With DFT (r2SCAN), we obtain for the neutral Mg vacancy (4-fold site) in trigonal Mg3P2 (magnesium phosphide) in P-3m1 (30-atom cell, Mg-rich) a defect formation energy of 3.5 eV.